[CCSD(T)//ωB97X-D3(BJ)] gas-phase dissociative ionization e⁻ + B(iPr)Cl2 → BCl2 + iPr⁺ + 2 e⁻ (remark: not checked against measurements): 0 K thermochemical threshold energy = 11.66 eV
[CCSD(T)//ωB97X-D3(BJ)] the gas-phase dissociative electron attachment e⁻ + AlFCl2 → AlCl2⁻ + F (remark: not checked against measurements): 0 K thermochemical threshold energy = 4.32 eV